Q: What does transition-state theory on HSE06-D3(BJ)//r2SCAN+rVV10 give for the reaction HfCl4 → HfCl3* + Cl* at a full inhibitor layer of dichlorodimethylsilane (bound by SiMe2Cl2 + H* → SiC2H6Cl* + HCl; 3.3 per nm²) on amorphous HfO2 with 6.7 OH/nm² (cell footprint 1.19 nm², gas pressure set to 10 Pa) (remark: not checked against measurements; an unconfirmed saddle; one patch of a glass that a learned potential made; the product can fall back, so it assumes a further step that takes 1 s; with estimated vibrations)?
A: The log10 of the net rate per site in s⁻¹, ignoring competing reactions (150 °C) is -18.6, the log10 of the net rate per site in s⁻¹, ignoring competing reactions (250 °C) is -17.7 and the log10 of the net rate per site in s⁻¹, ignoring competing reactions (350 °C) is -17.0.